First-principles data

Q: What does PBE+U give for ordered Cs0.5Rb0.5CoF4 (P4/nmm)?
A: The unit cell dimension a is 7.880 Å and the length of lattice vector c is 6.355 Å.